Task: estimate the LDA result for a neutral silicon vacancy (VSi) in Ni6BSi2 (P31m) (vs. pure elements, 27 atoms/cell) (remark: doubtful: it includes the strain energy of another functional's geometry).
Answer: E_f 3.5 eV

Q: What does MS-PBEl give for a neutral barium vacancy (VBa) (next to 8 Au and 4 Si) in Ba2Au3Si (Pmm2) (vs. pure elements, 24 atoms/cell) (remark: doubtful: it includes the strain energy of another functional's geometry)?
A: The E_f is 3.2 eV.

Task: estimate the HSE result for neutral interstitial hydrogen (H_i) in Hf4BN2 (Cmcm) (vs. pure elements, 42 atoms/cell) (remark: doubtful: it includes the strain energy of another functional's geometry).
Answer: E_f -0.7 eV

Task: estimate the HSE result for a neutral tin antisite on the palladium site (SnPd) in Pd4Zn2GaSn (P4/mmm) (vs. pure elements, 32 atoms/cell) (remark: doubtful: it includes the strain energy of another functional's geometry).
Answer: E_f 2.6 eV

Q: What does GGA-PBEsol give for a neutral indium antisite on the antimony site (InSb) (site 1 of 4) in ordered In0.8Ga0.2P0.2Sb0.8 (Cm) (vs. pure elements, 30 atoms/cell)?
A: The E_f is 1.4 eV.

Q: What does r2SCAN+D3(BJ) give for a neutral nitrogen vacancy (VN) in Sc8CN3S3 (R-3m) (vs. pure elements, 30 atoms/cell) (remark: doubtful: it includes the strain energy of another functional's geometry)?
A: The E_f is 4.8 eV.

Task: estimate the HSE result for a neutral As-on-Ga antisite in RaGaAs (P3m1) (27-atom cell, from the pure elements) (remark: doubtful: it includes the strain energy of another functional's geometry).
Answer: E_f 0.3 eV

Task: estimate the GGA-PBEsol result for a neutral iodine vacancy (VI) in a sheet of CoTeI (vs. pure elements, 36 atoms/cell).
Answer: E_f 1.8 eV

Task: estimate the GGA-PBEsol result for a neutral palladium antisite on the arsenic site (PdAs) in Pd4Cu3As (I4/mmm) (vs. pure elements, 32 atoms/cell).
Answer: E_f 0.4 eV

Q: What does PET-OMAD-S (machine-learned potential) give for a neutral silicon vacancy (VSi) (next to 4 Mo, 6 Si and 2 W) in W2TiMoSi4 (Pmm2) (vs. pure elements, 32 atoms/cell)?
A: The E_f is 3.1 eV.

Q: What does vdW-DF3-opt2 give for a neutral gold vacancy (VAu) (next to 4 Al and 8 Pd) in Pd4Au3Al (I4/mmm) (vs. pure elements, 32 atoms/cell) (remark: doubtful: it includes the strain energy of another functional's geometry)?
A: The E_f is 1.0 eV.

Task: estimate the r²SCAN result for a neutral gallium antisite on the rhodium site (GaRh) (8-fold site) in CrRh4Ga3 (R-3m) (vs. pure elements, 32 atoms/cell).
Answer: E_f 2.1 eV

Task: estimate the PET-OMat-S (machine-learned potential) result for a neutral ruthenium vacancy (VRu) in Nb6RuAu (Pm-3) (vs. pure elements, 32 atoms/cell).
Answer: E_f 3.4 eV

Q: What does GGA-PBEsol give for a neutral Ca vacancy in CaIn3 (P63/mmc) (24-atom cell, Ca-rich)?
A: The E_f is 1.9 eV.

Q: What does GGA-PBEsol give for a neutral Te interstitial in Y8As3Te4Se (R-3m) (32-atom cell, from the pure elements)?
A: The E_f is 3.1 eV.

Q: What does HSE give for neutral interstitial selenium (Se_i) in ordered PbS0.6Se0.2Te0.2 (Imm2) (vs. pure elements, 30 atoms/cell) (remark: doubtful: it includes the strain energy of another functional's geometry)?
A: The E_f is 1.1 eV.

Task: estimate the r²SCAN result for neutral interstitial boron (B_i) in BaZnIn3 (I4mm) (vs. pure elements, 25 atoms/cell).
Answer: E_f 2.7 eV

Q: What does r²SCAN give for a neutral palladium vacancy (VPd) (site 2 of 5) in YTi3Pd12 (P4/mmm) (vs. pure elements, 32 atoms/cell)?
A: The E_f is 2.2 eV.

Q: What does SevenNet-0 (machine-learned potential) give for a neutral fluorine vacancy (VF) (next to 1 Au) in CuAuF5 (C2/c) (vs. pure elements, 28 atoms/cell) (remark: doubtful: it includes the strain energy of another functional's geometry)?
A: The E_f is 1.5 eV.

Task: estimate the TPSS result for a neutral Fe vacancy in CdFe2O4 (I41/amd) (28-atom cell, from the pure elements) (remark: doubtful: it includes the strain energy of another functional's geometry).
Answer: E_f 1.8 eV

Q: What does r2SCAN+SOC give for a neutral sulfur vacancy (VS) (site 2 of 3) in ordered InTe0.25S0.75 (Pm) (vs. pure elements, 32 atoms/cell)?
A: The E_f is 2.6 eV.

Q: What does r²SCAN give for a neutral iron antisite on the indium site (FeIn) in Fe3In (P6_3/mmc) (24-atom host supercell, In-rich regime)?
A: The E_f is 0.7 eV.

Q: What does HSE give for a neutral Hf vacancy (site 4 of 6) in Hf6TiC5N2 (Cm) (42-atom cell, from the pure elements) (remark: doubtful: it includes the strain energy of another functional's geometry)?
A: The E_f is 9.6 eV.

Task: estimate the HSE result for a neutral barium vacancy (VBa) in Ba2GeTe5 (Cm) (vs. pure elements, 32 atoms/cell) (remark: doubtful: it includes the strain energy of another functional's geometry).
Answer: E_f 5.0 eV